At the DFT-HSE06 level, a bismuth-on-silicon substitution (Bi_Si) in sinoite (disilicon dinitride oxide) (net spin 0 μB at charge -1 and 1 μB at charge -2) (remark: it has rearranged away from the named sites; one charge is never the lowest (negative U); such barriers missed their lab check, and real ones can be far lower) shows a height of the crossing point above the initial-state minimum in the configuration coordinate diagram, electron capture at q = -1 of 0.11 eV and an Eb (Marcus), electron capture, q = -1 of 0.11 eV.
At the DD-RSH-CAM level, a platinum-on-scandium substitution (Pt_Sc) in cubic scandium(III) oxide (space group No. 206) (on the 24d site with 6 O neighbours at a mean 2.12 Å) shows an E_ZPL (hole capture, initial charge -1) of 3.65 eV, an E_rel (h⁺ capture at q = -1) of 1.22 eV, a mean phonon energy ħω for hole capture at q = -1 of 51 meV, a lower-bound Huang-Rhys factor for capture of a hole by the defect with charge -1 of 23.9, a classical hole capture barrier (q = -1) of 1.20 eV and a PL peak position for radiative hole capture by the -1 charge state of 2.43 eV.